DD-r²SCAN predicts that Si on Hf's site in HfZrO4 (Pc) (an ordered alloy, in its lowest form at each charge) (remark: the supercell may bias an open shell's anisotropy; not checked against measurements) has a lowest diagonal component of the elastic dipole tensor in its principal axes, for charge state +1 and a Fermi level at the valence band edge (positive if it swells the crystal) of 0.9 eV, an intermediate principal value of the elastic dipole tensor (positive = expansive) for charge state +1, Fermi level at the VBM of 9.4 eV and a highest elastic dipole principal value for the defect with charge +1, Fermi level at the top of the valence band (expansion positive) of 12.9 eV. optB86b-vdW on r²SCAN geometries gives Co migration by the vacancy mechanism in NiAl (Pm-3m) (on Ni's site, paired with a vacancy of Ni) a Co magnetic moment in the lowest-energy configuration of 0.0 μ_B. transition-state theory on ωB97M-V//r²SCAN+rVV10 predicts that the reaction O-H* + MoO2Cl2 → O-MoO2Cl* + HCl at a full inhibitor layer of (dimethylamino)trimethylsilane (bound by SiMe3(NMe2) + H* → SiC3H9* + C2H7N; 2.5 per nm²), less one molecule per cell, on α-cristobalite SiO2(101) with 4.9 single silanols per nm² (1.63 nm² cell, gas at 10 Pa) (remark: not checked against measurements; with estimated vibrations) has an Arrhenius parameter E_a for the rate constant from the adsorbed state at 400 °C of 0.95 eV, a decadic logarithm of the rate coefficient in s⁻¹ for reaction out of the adsorbed state at 400 °C of 6.1, a log10 k_r (reverse reaction, k_r in s⁻¹) at 400 °C of 9.2 and a lg of the reactive collision probability at the surface at 400 °C of -6.5. optB88-vdW//rev-vdW-DF2 predicts that SiH₃SiH₂SiH₂(a) → SiH₃SiH₂(a) + SiH₂(a), CoSi(100), Co/Si termination (remark: not checked against measurements; an adsorbate has partly split) has a reaction energy at infinite separation of the adsorbed species of 0.09 eV. hybrid DFT (HSE06) gives self-trapped holes (a peroxide at charge +2) in amorphous In-Ga-Zn oxide (In:Ga:Zn = 4:2:3) (on atoms within a few Å of an O site at the top of the valence band, originally bonded to In at 2.10 Å, In at 2.11 Å, In at 2.17 Å, Zn at 2.34 Å, Fermi level at the conduction band minimum, against the perfect film) (remark: a learned potential made the glass; not checked against measurements, and a related check on crystals missed; one site in one model) an E^f (q = +2) of 3.06 eV. r²SCAN+rVV10//rev-vdW-DF2 predicts that the reaction CH2OH* → CHOH* + H* on Mo(321) (remark: not checked against measurements) has a reaction energy at infinite separation of the adsorbed species of -0.11 eV. PBEsol (partly with r²SCAN force constants) + T-matrix and Boltzmann transport predicts that a Cr substitutional in C (carbon) (Fd3̄m) (uncharged, 2 unpaired e⁻) (remark: the same calculation in r2SCAN missed its lab check; leaves out scattering by the defect's spin or reorientation; from a small supercell, whose images affect the defect strongly) has a phononic thermal conductivity at 300 K with 1 × 10¹⁷ defects per cubic centimeter of 2290 W/m·K, a lattice thermal conductivity at 300 K for a defect concentration of 1 × 10¹⁸ cm⁻³ of 2150 W/m·K, a lattice thermal conductivity at 300 K for a defect concentration of 1 × 10¹⁹ cm⁻³ of 1510 W/m·K and a κ_latt(300 K) at a defect concentration of 1×10²⁰ cm⁻³ of 570 W/m·K. rev-vdW-DF2 predicts that N(CH₃)₂ adsorbed on Si-terminated C54 TiSi₂(111) with 17.6 × 10¹⁴ atoms/cm² of predeposited Si (in-plane cell area 1.36 nm²) (remark: the surface itself rearranges; the layer rearranges into a lower form than its reference; the layer has a lower arrangement that the search missed; the search may have missed a lower arrangement of the layer) has a net adsorbate charge (Bader partitioning of the electron density) of -0.74 e, a work function change upon adsorption, ΔΦ of -0.23 eV and a largest harmonic frequency of the adsorbed species of 2999 cm⁻¹. r²SCAN+rVV10 predicts that the reaction HfCp(NMe2)3 → C11H22HfN3* + H* (by C-H scission; HfCp(NMe2)3 = (cyclopentadienyl)tris(dimethylamido)hafnium) at a full inhibitor layer of butylamine (bound by BuNH2 → C4H10N* + ½ H2; 2.5 per nm²) on clean Ru(0001) surface (A = 1.57 nm² per cell) (remark: the inhibitors move aside, over an unknown barrier) has a length of the reacting C–H bond in the transition-state structure of 1.64 Å, a length of the reacting H–Ru bond in the transition-state structure of 1.69 Å and a length of the reacting C–Ru bond in the transition-state structure of 2.41 Å. ωB97M-V//ωB97X-D3(BJ) predicts that gaseous BCl2(NMe2) (name: dichloro(dimethylamino)borane) (remark: not checked against measurements; the ion is at best metastable; a dipole-bound anion wouldn't show in this basis) has an AEA of -0.69 eV. DFT (r2SCAN) gives a Ga atom (bonded to 4 O; to 5 O without the defect; 2.45 Å from the defect) at an O vacancy holding one H (charge +1; as H on metal; the missing O was bonded to 2 Ga and 1 Zn; nearest metals Zn at 2.2 Å, Ga at 2.2 Å, Ga at 2.4 Å, Zn at 2.8 Å and Ga at 3.2 Å) in amorphous InGaZnO4 (remark: such values missed their lab check; a learned potential made the glass) a C_Q (e²qQ/h) of ⁷¹Ga of 9.0 MHz and an EFG asymmetry parameter η of 0.28. hybrid DFT (HSE06) predicts that Pca2₁ Hf₀.₅Zr₀.₅O₂ with Ge on 6.25% and Ti on 6.25% of the cation sites (fully relaxed, single Hf₁₄Zr₁₄Ge₂Ti₂O₆₄ SQS) (remark: not checked against measurements; the polar phase is strongly distorted) has a calculated energy band gap (counting any defect levels) of 5.0 eV. r²SCAN on PBEsol geometries predicts that random substitution of tantalum by tungsten in TaC (tantalum carbide) (Fm3̄m) (concentration 24% on the tantalum sublattice, 12.0 per 100 sites overall) has an approximate Ta share of the projected DOS at the Fermi level of 57 %, an approximate C share of the projected DOS at the Fermi level of 15 % and an approximate W share of the projected DOS at the Fermi level of 29 %. transition-state theory on RPBE//r²SCAN+rVV10 predicts that the reaction NH3(g) → NH2* + H* (dissociative adsorption; NH2 goes to the Si atom and H to the Ge atom) at the two atoms of one dimer (bare Si and bare Ge) on clean Si(001)-(2×1) (A = 2.36 nm² per surface cell) (remark: r2SCAN+rVV10 missed its lab check on barriers) has a log10[k(800 °C)/s⁻¹], starting from the adsorbed state of 7.7 and a log10[k(1000 °C)/s⁻¹], starting from the adsorbed state of 8.6. hybrid DFT (HSE06) gives substitutional Br on the O site in corundum (alumina) (total magnetic moment 2 μB for q = +3 and 1 μB for q = +2) (remark: one charge is never the lowest (negative U); the spin is unsure) a (+3/+2) CTL above the VBM of 0.65 eV and a (+3/+2) CTL below the CBM of 7.47 eV. RPBE gives O vacancy in the vicinity of the a-InGa₃Zn₂O₈/a-HfO₂ interface (2.5 Å into the amorphous InGa3Zn2O8 from interface 1, total charge 0, reaction: the O vacancy + H2 → 2 H on its cations) (remark: one path at one site in one model; not checked against measurements) an initial-state energy relative to the isolated neutral site and gas-phase H₂ of 0.89 eV, a saddle-point energy relative to the neutral site and H₂ at infinite separation of 2.43 eV and a formation energy of the final state from the neutral site and gas-phase H₂ of 1.23 eV. ωB97M-V//ωB97X-D3(BJ) gives the SiCl₃⁺ + Co + 2e⁻ fragmentation channel of gas-phase Co(SiCl₃) under electron ionization (remark: not checked against measurements) a thermochemical threshold at 0 K of 10.61 eV. DFT (r2SCAN) predicts that the fluorite CoSi₂ Σ11 (113)[11̄0] symmetric tilt boundary with Cu replacing Co (1.07 solutes per nm² of boundary) (remark: the solute's site lies off the boundary plane) has a minimum Cu-Si internuclear distance of 2.34 Å, a minimum Cu-Co internuclear distance of 2.65 Å and a GB expansion along the plane normal, referenced to the clean GB of 0.01 Å. ωB97M-V//r²SCAN+rVV10 gives Ti(OiPr)4 adsorbed on fluorinated wurtzite ZnO(10-10), with 11.9 F per nm² (molecular adsorption, coverage 0.50 nm⁻²) (remark: not checked against measurements; the surface is metastable, as it has a lower form; a bond of the surface opens) an E_ad (negative values indicate attraction to the surface) of -2.37 eV. r²SCAN-D4//ωB97X-D3(BJ) predicts that the gas-phase ion-pair formation e⁻ + Ru(C2Me2)(CO)3 → Ru(CO)3⁻ + MeC≡CMe⁺ + e⁻ (C2Me2: 2-butyne) (remark: not checked against measurements) has a thermochemical threshold at 0 K of 9.04 eV. HSE06 ΔSCF on r²SCAN geometries predicts that an O atom (neighbours Zn at 1.95 Å (which has 4 O), Zn at 2.04 Å (5 O), In at 2.15 Å (5 O), In at 2.24 Å (4 O); 2.93 Å from the defect) at an O vacancy holding one H (charge -1; as H on metal; the missing O was bonded to 3 In; nearest metals In at 2.1 Å, In at 2.1 Å, In at 2.3 Å, In at 3.5 Å and Zn at 3.5 Å) in amorphous indium zinc oxide with an atomic In:Zn ratio of 1:5 (remark: not checked against measurements; a learned potential made the glass; it may ionize in a larger cell; metals trap two of the electrons, and in HSE06 such forms are almost never as stable as charge +1; without the cell's charged background, about 0.2 eV higher per unit of positive charge) has an E_B(O 1s) − ⟨E_B(O 1s, defect-free film)⟩ of -0.45 eV. r²SCAN+rVV10 gives orthorhombic Pca2_1 HfO₂:Al (6.25% of cation sites) with compensating vacancies on 1.56% and additional uncompensated vacancies on 1.56% of the O sites (no applied stress, one quasirandom Hf₃₀Al₂O₆₂ supercell, single-domain homogeneous reversal by way of the T phase (P4_2/nmc)) (remark: not checked against measurements; the tetragonal structure is distorted) a ferroelectric switching energy barrier of 81.3 meV per formula unit, a total energy change on polarization reversal with the dopant configuration frozen of 57.4 meV per formula unit and a switched charge density along c divided by two (P_s) of 51.5 μC cm⁻². scalar-relativistic r²SCAN gives a free pair of neutral chlorine and rhodium atoms (lowest electronic state found, unrestricted calculation) a twice the total spin projection (2S_z) at 0.6 Å of 0.00, a twice the total spin projection (2S_z) at 0.7 Å of 0.00, a twice the total spin projection (2S_z) at 0.8 Å of 0.00, a twice the total spin projection (2S_z) at 0.9 Å of 0.00, a twice the total spin projection (2S_z) at 1 Å of 2 and a twice the total spin projection (2S_z) at 1.1 Å of 2. HSE06 on r²SCAN geometries predicts that vanadium on the silicon sublattice at the Si core of a basal 30° Shockley partial in SiC (silicon carbide) (P6₃mc) (4H polytype, Burgers vector 1/3⟨1-100⟩, line along ⟨11-20⟩, glide plane (0001), core structure: glide set, with its core atoms paired along the line, one defect per 12.3 Å of line) (remark: not checked against measurements) has a most stable charge state at the dislocation core with the Fermi level at mid-gap of 0.00 e, a thermodynamically stable defect charge state in bulk, midgap Fermi level of 0.00 e, a (+1/0) transition level above the bulk valence band maximum for the defect at the dislocation core of 0.83 eV, a (0/-1) transition level above the bulk valence band maximum for the defect at the dislocation core of 1.90 eV, an ε(+1/0) − E_VBM in the bulk of 1.05 eV and an ε(0/-1) − E_VBM in the bulk of 1.96 eV. scalar-relativistic r²SCAN gives an isolated pair of neutral V and Pb atoms (lowest electronic state found, positive if the Pb end is positive) a μ(R = 1.3 Å) of -2.36 D, a μ(R = 1.4 Å) of -2.77 D, a μ(R = 1.5 Å) of -2.82 D, a μ(R = 1.6 Å) of -2.63 D, a μ(R = 1.8 Å) of -1.84 D and a μ(R = 2 Å) of -2.36 D. ωB97M-V//ωB97X-D3(BJ) predicts that dissociative electron attachment to gas-phase Rh(CO)(NH₃) producing Rh(CO)⁻ and NH₃ (remark: not checked against measurements; unsure, as CCSD(T) disagrees) has a thermochemical threshold at 0 K of 0.40 eV. DFT (r2SCAN) predicts that the 22 non-hydroxyl O atoms (those within 4 Å of the defect) at an O vacancy holding two H (charge +2; as one H on metal and a hydroxyl; the missing O was bonded to 4 Ga; nearest metals Ga at 1.8 Å, Ga at 2.1 Å, Ga at 2.2 Å, Ga at 2.4 Å and Ga at 3.3 Å) in amorphous Ga₂O₃ (remark: not checked against measurements; a learned potential made the glass; without the cell's charged background, about 0.2 eV higher per unit of positive charge) has a site-averaged initial-state O 1s CLBE shift relative to the same sites without the defect of 0.26 eV. RPBE//r²SCAN+rVV10 predicts that the ligand transfer F* + BCl3 → Cl* + BFCl2, which hands Cl to a top Zr atom (originally bonded to 6 F) on β-ZrF₄(1̄11) slab (surface area of 1.80 nm² per cell) (remark: r2SCAN+rVV10 missed its lab check on barriers) has an activation barrier relative to the adsorbed state of 0.36 eV, a saddle-point energy relative to the separated reactants of 0.75 eV, a reverse activation energy from the adsorbed products of 0.70 eV and a maximum energy climb along the path through desorption, from any state to a later one of 0.75 eV. a collision-limit estimate on PBE0-D3(BJ) gives the gas-phase reaction Pd(acnac)2 → Pd(acnac) + acnac (acnac: 4-methylamino-3-penten-2-onato) (remark: not checked against measurements) a log10 k_∞ (s⁻¹), upper bound, 200 °C of -16.4, a log10 k_∞ (s⁻¹), upper bound, 300 °C of -9.7 and a log10 k_∞ (s⁻¹), upper bound, 400 °C of -4.9. DFT (r2SCAN) gives an O atom (neighbours Ga at 1.80 Å (which has 4 O), Ga at 1.83 Å (4 O), Ga at 2.34 Å (5 O); 2.99 Å from the defect) at an O vacancy (charge +2; the missing O was bonded to 1 Ga and 2 Zn; nearest metals Zn at 2.4 Å, Zn at 2.6 Å, Ga at 2.8 Å, Ga at 3.4 Å and Ga at 3.4 Å) in amorphous In-Ga-Zn oxide (In:Ga:Zn = 1:3:2) (remark: such values missed their lab check; a learned potential made the glass; the sign means little, as η is near 1) a ¹⁷O quadrupole coupling constant (C_Q) of -5.51 MHz and an EFG asymmetry parameter η of 0.96. r²SCAN+rVV10 gives the etch reaction TiO2(s) + 4 CH3OH(g) → Ti(OCH3)4(g) + 2 H2O(g) of bulk solid phase of TiO₂ (P42/mnm) an energy change of the overall reaction per etched atom of 0.90 eV. HSE06 on r²SCAN+rVV10 geometries predicts that a free-standing HfO₂ slab (parent phase: monoclinic P21/c, orientation: (100), cation layers: 6) (27 Å² surface cell, 2 HF added to each of the top and bottom faces) (remark: not checked against measurements; sensitive to the arrangement of H; the k-mesh can miss a band edge) has a mean ionization potential (IP) of the top and bottom surfaces of 8.80 eV, a depth of the conduction band minimum below the vacuum level, averaged over both faces of 2.95 eV and a calculated energy band gap (counting any surface states) of 5.8 eV.